Calculated properties

ScAlN2 (P4/mmm), at 9 GPa
functional: PBE0
computed bandgap: 2.48 eV

Cd2PI (No. 166)
functional: MACE-MPA-0 (machine-learned potential)
remark: without LO-TO splitting
ω_max(Γ): 174 cm⁻¹

ordered Sn0.5Ge0.25Si0.25Te2 (No. 111)
functional: DFT (LDA)
formation energy per atom: 0.07 eV/atom

TaNbVN3 (P3m1), +3% uniaxial strain along [0001], other dimensions held
functional: DFT (PBEsol)
remark: doubtful
mean density of states in a window of roughly ±0.2 eV centred on EF: 0.092 states/eV per atom

Ba2SnTiO6 (No. 225)
functional: SevenNet-0 (machine-learned potential)
total-energy difference E − E_Amm2: 1.47 meV per atom

calcite-type NaNO3, +1.5% shear strain between [0001] and [11-20]
functional: DFT (LDA)
electron effective mass m*: 2.27 m_0

PbHgSe2 (No. 156)
functional: PET-OMat-S+D3(BJ) (machine-learned potential)
volume: 31.9 Å³/atom

Tl2ZnHfS4 (No. 12)
functional: DFT (PBE)
formation energy per atom: -0.86 eV/atom

AlBiFe2O6 (R3), on the lattice of ScBiFe2O6
functional: DFT (PBEsol)
net magnetic moment μ: 0.60 μB/atom

PbSi2C3 (No. 44)
functional: PBEsol+D3(BJ)
reciprocal of the direction-averaged inverse hole effective mass: 0.843 m_0

AuAg (No. 187)
functional: DFT (PBE)
Debye temperature from elastic wave velocities: 175.9 K

La2Ni2In (No. 127)
functional: DFT (r2SCAN)
volume: 22.5 Å³/atom

Dy5Co2Bi (I4/mcm)
functional: DFT (PBE)
volume: 25.0 Å³/atom

W3S5Te, 2D sheet, +1.5% biaxial strain in its plane
functional: DFT (PBEsol)
energy difference ΔE with respect to the unstrained lattice: 6.452 meV per atom
mean normal membrane stress (tension positive): 2.402 N/m

Pb2STe (C2/m), +1.5% uniaxial strain along [001]
functional: DFT (PBEsol)
volume: 29.6 Å³/atom

YGa2N3 (No. 164)
functional: PW91
electron effective mass m*: 0.29 m_0